| crystal | space group | system | theory | remark | total magnetic moment per atom [Bohr magnetons per atom] |
|---|---|---|---|---|---|
| NiAs-type CrSb | P63/mmc | started as Pnma | AM05 | - | 1.41 |
| rutile MnF2 | P42/mnm | +1.2% biaxial strain in the (001) plane | PBE+U | not the ground state | 1.67 |